When BaCN2 (No. 62) is calculated with r2SCAN shifted to the HSE06 gap, the static refractive index n(0) is 1.82, the electronic part of the relative permittivity (ε_el) is 3.30, the index of refraction n for 589 nm light is 1.86, the double refraction at long wavelengths is 0.412, the refractive-index anisotropy at 589 nm is 0.453 and the Abbe number is 29.

We ran HSE06 on RbGeH3 (No. 11) and found that its calculated lowest direct bandgap is 3.30 eV and its calculated E_g (with SOC) is 3.17 eV.